| Formula | Space group | System | Theory | Volume per atom [Å³ per atom] |
|---|---|---|---|---|
| cubic ordered Ga0.25Al0.75N | P-43m | at 20 GPa | r²SCAN | 9.8 |